Q: What does WC give for BaPdSeS (P21/m)?
A: The excess enthalpy over a mechanical mixture of Cmcm BaPdS2 and Cmcm BaPdSe2 is 1.124 meV atom⁻¹.